Calculated properties

Co2Ti10N5I3 (space group P-4m2), wavelength: 555, thickness: 200 | PBEsol, for the best-conducting or the mean polarisation (remark: above a zero of ε1 at 2.17 eV that is too damped to count) | lowest plasmon energy ħω_p (highest-conductivity or averaged polarization): 15.94 eV
β-digallium triselenide (space group Cc, no. 9), (1 3 -3) face | DFT-r2SCAN | specific surface energy: 0.46 J m⁻²
polonium dioxide (space group Pbca, no. 61) | DFT-HSE06 | calculated bandgap energy: 3.51 eV
wurtzite gallium(III) arsenide, (21-30) face | DFT-r2SCAN | specific surface energy: 0.64 J m⁻²; vs measured: GaAs (zinc-blende, F-43m): surface energy 0.86 J/m² ((110) face)
Bi1 La3 O7 (space group Cmcm, no. 63) | Boltzmann equation in r²SCAN | Wigner coherence term as a fraction of the total lattice thermal conductivity at room temperature (r2SCAN, Boltzmann transport): 14.74 % | κL anisotropy (max/min) at room temperature from the r²SCAN phonon BTE: 1.81 | minimum over directions of the lattice thermal conductivity κl at room temperature from r2SCAN Boltzmann transport: 2.38 W/(m·K) | average relative linewidth ⟨Γ/ω⟩ at room temperature from the r2SCAN phonon Boltzmann equation: 4.41 % | direction-averaged lattice contribution to the thermal conductivity at room temperature from Boltzmann transport theory at the r2SCAN level: 3.23 W/(m·K)
Mg3CdSb8 (space group C222), temperature: 900, bands: hse06, carriers: electrons, doping: 19 | strained cells' levels (r²SCAN, without spin-orbit coupling) | conduction-band deformation potential: 2.5 eV
La4Be5B11O27F (space group P1) | DFT-r2SCAN | modulus of elasticity in shear: 118 GPa | E: 287 GPa
Al1 Ga1 Te2 (space group P63mc, no. 186) | DFT-r2SCAN | ε_elec from r2SCAN: 7.71
ScTe3 (space group Cmcm) | r²SCAN+rVV10 | total magnetic moment per atom: 0.00 μB per atom
neodymium(III) hydroxide (space group P63/m, no. 176) | r²SCAN+rVV10 | bulk elastic modulus: 76 GPa
Hf3 O8 Sr2 (space group C2/m, no. 12) | DD-RSH-CAM with spin-orbit coupling | calculated bandgap energy: 7.64 eV
Rb2ZnAlAs2Br (space group I-4m2) | DFT-r2SCAN | volume: 27.7 Å^3/atom
Al1 B4 Ti1 (space group P6/mmm, no. 191) | DFT-r2SCAN | total magnetic moment per atom: 0.00 μB per atom
Ba2 Cu1 O3 (space group Cmcm, no. 63) | r²SCAN+U with independent particles and r²SCAN+U's gap, at long wavelengths | Δn(ω→0) in the IPA: 0.634 | static refractive index in the independent-particle approximation: 2.44
Fe1 Mn1 N1 S1 (space group Pna21, no. 33), double counting: fixed, bands: r2scan, kelvin: 600, wavelength: 5000 | r²SCAN+DMFT at 600 K with no U on the anions and a fixed double counting (remark: as a metal, which may be false) | PM-phase bandgap Eg in the DMFT calculation of optical spectra: 0.0 eV | DMFT reflectance at 5000 nm: 82 % | α_DMFT(λ = 5000 nm): 25.0 per μm | ∫σ_DMFT(ω)dω/∫σ_band(ω)dω for ħω below 0.5 eV: 77 % | solar-weighted absorptance of a smooth, flat surface from dynamical mean-field theory: 43 % | DMFT luminous transmittance of a 10 nm thick metallic film: 40 %
B2 Ni1 Ti2 (space group Cmmm, no. 65) | DFT-r2SCAN | formation energy: -0.81 eV per atom